First-principles data

* SnSiO₄ [Cmmm]: rigid-ion Morse (force field) bulk modulus 259 GPa
* MgZnHgTe₃ [Imm2]: PET-OMat-S (machine-learned potential) bulk modulus 36 GPa
* ZrSe₂ [P-3m1]: PBE+D3(BJ) bulk modulus 36 GPa
* Heusler ZrCu₂Al [Fm-3m]: DFT-PBE bulk modulus 128 GPa
* Nb₂ZrCN₂ [I4/mmm]: PET-OMat-S (machine-learned potential) bulk modulus 254 GPa
* TiN [Fm-3m], on the lattice of TiC: DFT-PBE bulk modulus 214 GPa [experimental value: unstrained TiN (rock-salt, Fm-3m): bulk modulus 318 GPa]
* YPbPTe [P4/mmm]: MACE-MPA-0 (machine-learned potential) bulk modulus 54 GPa
* Ag₂Cl [P-3m1]: PET-OMat-S (machine-learned potential) bulk modulus 52 GPa
* SnSi₂Ge₃ [P3m1]: DFT (LDA) bulk modulus 72 GPa
* Sr₂TiMnO₆ [P4/mmm]: CHGNet 0.3.0 (machine-learned potential) (remark: not the ground state) bulk modulus 135 GPa
* cubic GeTe [Fm-3m]: DFT-PBEsol bulk modulus 56 GPa [experimental value: GeTe (R3m): bulk modulus 49.9 GPa]
* hcp Zn [P6₃/mmc]: PET-OMAD-S (machine-learned potential) bulk modulus 92 GPa [experimental value: bulk modulus 69.4 GPa]
* BiGaO₃ [R-3]: SevenNet-0+D3(BJ) (machine-learned potential) (remark: doubtful: it relaxed to a cell whose proportions differ from the given one's by over 8%) bulk modulus 94 GPa
* Y₆ScGaN₈ [P2/m]: PET-OMAD-S (machine-learned potential) bulk modulus 167 GPa
* TiTaNbN₃ [P3m1]: PET-OMAD-S (machine-learned potential) bulk modulus 289 GPa
* Pd [Fm-3m]: DFT-PBE bulk modulus 168 GPa [experimental value: bulk modulus 182 GPa (293 K)]
* Zr₆CN₃ [R3]: PET-OMAD-S (machine-learned potential) bulk modulus 176 GPa
* La₂FeAl₈ [P4/mmm]: MACE-MPA-0 (machine-learned potential) bulk modulus 74 GPa
* Cu₆S₄SeTe [P3m1]: MACE-MPA-0 (machine-learned potential) bulk modulus 66 GPa
* Al₃NPAs [Imm2]: PET-MAD-S 1.6 (machine-learned potential) bulk modulus 101 GPa
* Al₄PAs₂Sb [Pm]: PET-MAD-S 1.6 (machine-learned potential) bulk modulus 65 GPa
* Al₂PAs [R3m], on the lattice of Ga2PAs: GFN1-xTB (tight binding) bulk modulus 46 GPa
* FeNi₃B₄ [Cm]: SevenNet-0 (machine-learned potential) bulk modulus 257 GPa
* GaB₅N₅P [Cm]: PET-MAD-S 1.6+D3(BJ) (machine-learned potential) bulk modulus 79 GPa
* rock-salt SiC [Fm-3m]: GFN1-xTB (tight binding) bulk modulus 239 GPa [experimental value: SiC (β (cubic), F-43m): bulk modulus 224 GPa]
* fcc Ni: DFT-PBEsol bulk modulus 232 GPa [experimental value: bulk modulus 186 GPa (300 K)]
* SnGeSeTe [P4mm]: PET-OMat-S (machine-learned potential) bulk modulus 27 GPa
* Te [P4/mmm]: DFT-PBEsol bulk modulus 60 GPa [experimental value: Te (P3121): bulk modulus 23 GPa (measurement temperature between 1 and 300 K)]
* Al₂PSb [P3m1]: DFT-PBE bulk modulus 61 GPa
* AlGa₂Sb₃ [Imm2], at 8 GPa: DFT (r2SCAN) bulk modulus 88 GPa
* BaMoO₂S [P4/mmm]: MACE-MPA-0 (machine-learned potential) bulk modulus 90 GPa
* HfSiO4 [Cmmm]: MACE-MPA-0 (machine-learned potential) bulk modulus 230 GPa